compound  space group  method  result
La₃Y₃Zn₃Mg₂Al  Imm2, no. 44  MACE-MPA-0 (machine-learned potential)  compression modulus 46 GPa
Mg₃Zn₂Sn  P4/mmm, no. 123  r2SCAN meta-GGA  electronic DOS in a window of about ±0.2 eV centered on the Fermi energy 0.356 states/eV per atom